| compound | space group | method | shear modulus [GPa] | Young's modulus [GPa] |
|---|---|---|---|---|
| cerium titanium nitride (Ce2Ti7N11) | C2/m, no. 12 | PBE | 141.5 | 351 |
| YZrRh2 intermetallic | Fm-3m, no. 225 | r²SCAN | 26.3 | 74 |
| beryllium manganese aluminum oxide (BeMnAlO4) | P21/c, no. 14 | r2SCAN+U | 116 | 292 |
| Pd2CuGa6 intermetallic | P-3m1, no. 164 | r²SCAN | 26 | 71 |